Computed values

Crystal, Space group, System, Theory, Remark, Result
tetragonal K2RbOCl, P4/mbm, -, PBEsol+D3(BJ), -, mean atomic volume 25.8 Å^3/atom
rhombohedral InSc3Cd2O8, R-3m, -2.4% biaxial strain in the (0001) plane, r2SCAN+D3(BJ), without LO-TO splitting, highest-frequency Γ mode without LO–TO splitting 659 cm-1
monoclinic Y6C3Se2S, C2/m, -, PET-MAD-S 1.6 (machine-learned potential), -, mean atomic volume 19.8 Å^3/atom
GaCl, C2/m, -, HSE06+D3(BJ), -, calculated E_g 1.25 eV